[rev-vdW-DF2] elementary step SiClF2* → SiF2* + Cl* at the Si/Ti-terminated (0001) surface of Ti5Si3 (remark: the program warned about an electronic state): stretched Si-Cl bond length in the TS geometry (bond breaking) = 2.78 Å, ν_imag of the transition state (magnitude, slab frozen) = 50 cm-1, Bader charge on the adsorbate in the transition state (net) = -0.96 e, zero-point energy correction to the forward activation energy = -0.02 eV
[ωB97M-V/C-PCM//B3LYP-D4] transformation of Br2 plus Cd(OH)(TeH)(H2O)2 into TeHBr plus CdBr(OH)(H2O)2 under aqueous conditions, non-ionized species at 1 mol·L⁻¹ in pure water, solvent not modeled explicitly (remark: checked against only a few measurements): G(products) − G(reactants) at 25 °C = -140.0 kJ/mol
[r²SCAN+rVV10 with HSE06 band edges] ordered Mg0.5Zn0.5Se in P-4m2, As on the Se site, chemically ordered alloy (remark: a charge may not be stable; a further charge may be stable; this method missed its lab check): highest stable charge state = 4 e
[harmonic transition-state theory on r²SCAN+rVV10//rev-vdW-DF2] the reaction Ru(dmpd)2* → Ru(CH3C(CH)CHC(CH2)CH3)(dmpd)* + H* on Ru(0001) precovered with 7.5 CO per nm², 1.59 nm² cell, dmpd: 2,4-dimethylpentadienyl (remark: the same calculation in rev-vdW-DF2 missed its lab check on clean surfaces' barriers; any barrier to entering the layer is left out; may be too fast, as any rise to the separated fragments isn't counted): decadic logarithm of the reactive sticking coefficient at 300 °C in the absence of blocking by the layer = 0.0
[r²SCAN+rVV10//rev-vdW-DF2] Ru(acac)2(CO)2 adsorbed on Al-terminated RuAl(100), acac: acetylacetonate (remark: the same calculation in rev-vdW-DF2 missed its lab check): surface binding energy of the adsorbate, E_b (negative if bound) = -4.46 eV
[RPBE on rescaled r²SCAN geometries] Ru2Si in Pnma, freestanding 0.8-nm-thick (010)-oriented thin film, thickness of 4 atomic planes: electronic density of states at the Fermi energy, N(E_F) = 0.596 states/(eV atom)
[RPBE on r²SCAN geometries] MoSi2 in I4/mmm, vacancy-mediated La diffusion, occupying the Si lattice site, associated with a missing Si atom (remark: the same calculation in r2SCAN missed its lab check; may not be converged with the cell's size): diffusion activation energy at constant vacancy concentration = -0.44 eV
[RPBE at r²SCAN's lattice] HfO2 in Pca21, Ti on Hf's site next to interstitial H, charge -3, C1 symmetry, local vibrational mode: the highest of 3: harmonic frequency ω = 1554 cm-1
[r²SCAN+rVV10] a bilayer of GaSe-type Ga2SeTe (Se-Ga-Ga-Te from the bottom) on SnSe2 with its upper layer shifted 1/6 of the cell's long diagonal from AbC CbbC stacking, sites lettered from the bottom, anions in capitals, strained to a common lattice, AbC AccA is at 1/3 (remark: not checked against measurements): energy relative to AbC AccA stacking = 49.90 meV per unit cell, vertical separation between the closest atomic planes of neighboring layers = 3.607 Å, electrostatic potential jump from the vacuum below to the vacuum above = 408.1 mV
[rev-vdW-DF2] elementary step SiH2I2* → SiH2I* + I* on the Cl-precovered (8.9 per nm²) Si-terminated IrSi(011) surface, axes b < a < c, A = 1.57 nm² (remark: this method missed its lab check on clean surfaces' barriers; DFT didn't follow the whole path; it binds differently on the clean surface; the clean surface's value is doubtful): difference in gas-referenced transition-state energy between the covered and clean surfaces (covered − clean) = 0.75 eV
[r²SCAN+rVV10] a-InGaZnO4 with 6.9 surface OH sites per nm², band of the antisymmetric C-H stretch of CH3 bonded to Si (4 modes per cell) at the reacting site before the step O-H* + O-SiMe2(NMe2)* → (O)2SiMe2* + HNMe2 (earlier: SiMe2(NMe2)2 binds at O-H and loses NMe2 as HNMe2), simulation cell of 1.2 nm² (remark: such values missed their lab check in r2SCAN+rVV10; one small patch, and a learned potential made the glass): harmonic wavenumber of the lowest mode in the band = 3076 cm-1, highest harmonic frequency in the band = 3105 cm-1
[r2SCAN] NbN in P-6m2, vacancy-mediated K diffusion, occupying the Nb lattice site, associated with a missing Nb atom (remark: not checked against measurements; a structure wasn't relaxed in its final electronic state): vacancy–solute binding energy, positive for attraction = 0.82 eV
[r2SCAN] zinc-blende GaAs in F-43m, vacancy of Ga next to interstitial H, charge -2, C3v symmetry, local vibrational mode: the highest of 2, mainly a stretch of As-H: mode kinetic energy fraction on the defect H = 0.99, displacement angle θ relative to ⟨111⟩ (defect H) = 0 °
[rev-vdW-DF2] H2 on Co/Si-terminated CoSi(100) with 17.9 preadsorbed H atoms/nm², A = 1.17 nm² (remark: this method missed its lab check on clean surfaces; it binds differently on the clean surface): weakening of adsorption relative to the clean surface (positive if weaker) = 0.58 eV
[ωB97M-V//ωB97X-D3(BJ)] gas-phase conversion of Zr(NH2)Cl3 to Zr(NH2)2Cl2 via protonolysis by NH3 with release of HCl: Eckart κ(T) for the highest transition state at T = 100 °C = 1, Eckart κ(T) for the highest transition state at T = 200 °C = 1, Eckart κ(T) for the highest transition state at T = 300 °C = 1, Eckart κ(T) for the highest transition state at T = 400 °C = 1
[r²SCAN+rVV10] amorphous Si3N4 with 4.3 NH2 and 4.3 NH per nm², band of the antisymmetric N-H stretch of hydrogen-bonded NH2 bonded to Si (one mode per cell) at the reacting site after the step N-H* + HfCl4 → N-HfCl3* + HCl, 1.2 nm² cell (remark: one small patch, and a learned potential made the glass; the product may have lower forms): average length of the stretching bonds = 1.007 Å, Cartesian interatomic force constant along the bond = 42.7 eV/Å², d(H···N) = 2.19 Å
[RPBE-D3//r²SCAN+rVV10] PH3 on GaN(10-10) with every surface Ga bonded to one F and every surface N bonded to one H, molecular adsorbate, areal density 1.01 nm⁻² (remark: not checked against measurements): adsorption energy, negative when adsorption is favourable = -0.38 eV
[LAK on r²SCAN geometries] amorphous phase of In-Ga-Zn-O with 1:4:1 cation stoichiometry, H on metal at interstitial H (charge -1) (remark: such values missed their lab check, which had only other elements; a learned potential made the glass; some sites include a lasting rearrangement of the glass; most sites probably have a lower form): ²H C_Q magnitude (mean of 32 sites) = 0.070 MHz, unsigned quadrupolar coupling C_Q of the ²H nucleus, lowest value among 32 sites = 0.032 MHz, highest absolute value of C_Q(²H) across 32 sites = 0.119 MHz, ²H C_Q magnitude std. dev. (1σ, 32 sites) = 0.022 MHz, mean magnitude of the nuclear quadrupole coupling constant C_Q of ²H over the 6 sites bonded to 1 Ga = 0.078 MHz, mean magnitude of the nuclear quadrupole coupling constant C_Q of ²H over the 7 sites bonded to 2 Ga = 0.093 MHz
[HSE06 (partly with r²SCAN force constants) + T-matrix and Boltzmann transport] corundum-type Ga2O3, N on the O site, q = +5, N relaxed off-site to a vacancy–interstitial-like geometry, no electron–phonon scattering, defect density 1e20 cm⁻³, isotropic average (remark: the same calculation in r2SCAN missed its lab check on dopants that give free carriers; the defect's scattering is probably a little low): decrease in the lattice contribution to the thermal conductivity at 300 K = 36 %, added lattice thermal resistivity Δ(1/κ_L) at 300 K = 38 m K/kW
[HSE06] cubic Y2O3, Ti on the Y site, yttrium site having 6 oxygen neighbours, mean distance 2.28 Å, excess of spin-up over spin-down worth 1 μB at charge +2 and 0 μB at charge +1, charge +1 relaxed to a metastable form (remark: such energies were too low in their lab check): E_em^vert (e⁻ capture, initial q = +2) = 3.89 eV
[HSE06 on r²SCAN geometries] amorphous phase of In-Ga-Zn-O with 1:1:2 cation stoichiometry, Zn atom (bonded to 4 O; 3.64 Å from the defect) at an O vacancy (charge +2; the missing O was bonded to 4 In; nearest metals In at 2.3 Å, In at 2.4 Å, In at 2.4 Å, Zn at 2.8 Å and In at 3.3 Å) (remark: such values missed their lab check; a learned potential made the glass; includes a lasting rearrangement of the glass): ⁶⁷Zn quadrupole coupling constant (C_Q) = 26.1 MHz
[r²SCAN on HSE06 geometries] AlN, pair made of Ge on the Al site and a vacant Al site, charge +1, spin 3/2, about Cs symmetry, nucleus: Al with 4 N at 1.87 to 1.90 Å, 3.18 Å from the atom with the most spin, mean of 2 alike: ²⁷Al nuclear quadrupole coupling constant (NQCC) = 3.79 MHz, N↑ − N↓ in the atom's Voronoi cell = -0.002 electrons
[r2SCAN] CdSe in F-43m, in shear on (111) along [11-2], other stresses relaxed: shear component of the Cauchy stress at an imposed shear strain of 1.4% = 0.15 GPa, shear component of the Cauchy stress at an imposed shear strain of 3.5% = 0.35 GPa, shear component of the Cauchy stress at an imposed shear strain of 7% = 0.65 GPa, shear component of the Cauchy stress at an imposed shear strain of 10.5% = 0.90 GPa, shear component of the Cauchy stress at an imposed shear strain of 14% = 1.11 GPa, shear component of the Cauchy stress at an imposed shear strain of 17.5% = 1.27 GPa
[DD-RSH-CAM] YAG (Y3Al5O12), Pd on the Al site, 16a site, CN = 6 (O), d_avg = 1.92 Å (remark: less sure for a partly filled d or f shell; the host's gap may be too wide): (-2/-3) charge transition level above the VBM = 7.26 eV, (-2/-3) charge transition level below the CBM = 0.82 eV
[TASK on r²SCAN geometries] Si3Ge (P-4m2) with a substitutional Mn concentration of 7.5×10²⁰/cm³ (6.25% of Ge lattice sites), chemically ordered alloy, periodic neutral impurities, r2SCAN lattice of the undoped host, spin-orbit coupling neglected (remark: not checked against measurements; its carriers are neither clearly free nor bound; the valence band edge is ill-defined): band center of the minority-spin Mn d impurity band in the conduction band relative to E_VBM = 1.93 eV, onset of the minority-spin Mn d-derived conduction-band states above the VBM = 1.20 eV, maximum energy of the minority-spin Mn d level within the conduction band above the VBM = 3.25 eV, occupancy of the minority-spin Mn d level in the conduction band = 0.0 %, minority-spin Mn d conduction-band level weight on Mn = 42 %
[DD-r²SCAN] ordered Hf0.5Zr0.5O2 in Pc, Sb on the Hf site, spin-polarized, total moment 0 μB at charge state +1 and 1 μB at charge state 0 (remark: one charge is never the lowest (negative U)): mass-weighted atomic displacement between the relaxed +1 and 0 charge states = 2.97 amu^½ Å, max. atomic displacement, +1/0 = 0.37 Å
[r2SCAN] amorphous phase of In-Ga-Zn-O with 5:1:3 cation stoichiometry, In atom (bonded to 5 O; 3.79 Å from the defect) at an O vacancy holding one H (charge -1; as H on metal; the missing O was bonded to 4 In; nearest metals In at 1.7 Å, In at 1.8 Å, In at 2.2 Å, In at 2.4 Å and Zn at 3.2 Å) (remark: such values missed their lab check, which had only other elements; a learned potential made the glass; it may ionize in a larger cell; metals trap two of the electrons, and in HSE06 such forms are almost never as stable as charge +1): QCC C_Q for In-115 = 115 MHz, EFG tensor asymmetry = 0.44
[ωB97X-D3(BJ)] the reactant complex of the gas-phase protolysis Rh(CH3O)Cl2 + CH3OH → Rh(CH3O)2Cl + HCl, singlet: Rh–Cl separation for the bond that undergoes scission in the reaction = 2.20 Å, Mayer bond order (MBO) of the Rh–Cl bond cleaved during the reaction = 0.99, H–O separation for the bond that undergoes scission in the reaction = 0.97 Å, Mayer bond order (MBO) of the H–O bond cleaved during the reaction = 0.92, Rh–O distance (bond formed in the reaction) = 2.15 Å, Rh-O Mayer bond order (bond formed by the reaction) = 0.33
[TASK] interstitial H near the interface of nitrided SiO2 on Si(110), 0.5 Å into the amorphous SiO2 from interface 1, bonded to 1 N at charge +1, bonded to 1 Si at charge -1 (remark: one site in one model; the same calculation in HSE06 missed its lab check): E_t − E_v (+1/-1), Si = 0.97 eV
[r²SCAN+rVV10] unsupported 6-cation-layer (100) slab cleaved from ferroelectric o-Hf0.5Zr0.5O2 (Pca21), polar axis c, Hf and Zr in alternate planes, 1×2 cell, bare, doped with 1 La for Hf and 1 F for O per 51 Å² cell, dopants in the outermost cation layer at the face with the lower vacuum level before doping (remark: not checked against measurements; the doped film is only metastable): lanthanum dissolution energy (hexagonal La2O3 + HF in, monoclinic HfO2 + H2O out) = -2.561 eV per La, doping-induced shift in the vacuum-level offset (high-E_vac side minus low-E_vac side, as assigned before doping) = 0.88 eV
[r²SCAN+rVV10] rearranged form of bare monoclinic ZrO2(001), after replacing 8.4 O per nm² by 2 F each, removal of one surface atom as ZrF4(g), 1.07 nm² cell (remark: not checked against measurements; a rebuilt layer, which a real surface needn't reach; an upper bound): ΔE_rem (minimum over sites found, any ligands supplied by the surface) = 3.63 eV
[r2SCAN] α-quartz GeO2, K on the Ge site (remark: this charge state isn't settled): shortest K–O separation, defect charge +3 = 2.57 Å, off-center displacement of K (charge state +3) = 1.61 Å, shortest K–O separation, defect charge +2 = 2.48 Å, off-center displacement of K (charge state +2) = 1.73 Å, shortest K–O separation, defect charge 0 = 2.58 Å, off-center displacement of K (charge state 0) = 1.21 Å